| Formula | Symmetry | System | Method | Result |
|---|---|---|---|---|
| ZrSi<sub>2</sub> (zirconium disilicide) | Cmcm | Nb replacing Zr (Nb<sub>Zr</sub>) | r2SCAN | net Bader charge of niobium 1.01 e; magnetic moment on the Nb atom 0 Bohr magnetons; trace of the relaxation volume tensor -5.6 Å^3; d<sub>min</sub>(Nb-Si) 2.69 angstrom |
| 2H-tungsten(IV) sulfide | - | Nb–vacancy complex (Nb<sub>W</sub>–V<sub>W</sub>), 2H polytype, at the measured lattice, charge -1, atom: Nb with 6 S at 2.40 to 2.47 Å and 1 W at 3.04 Å, part of the defect | r2SCAN | net Bader charge on Nb in the ground state 1.69 e |